DFT results

According to r2SCAN meta-GGA, the (100) surface of Pt4Pd3 [#71] (4.1-Å-thick slab) has a mean nearest-neighbour distance of 2.637 Å, a slab thickness d between the centres of the outermost atoms of 2.684 Å and a minimum interatomic distance of 2.502 Å.
According to r2SCAN meta-GGA, EuAuZn2Ge [#42] has a V/N of 19.8 Å3/atom.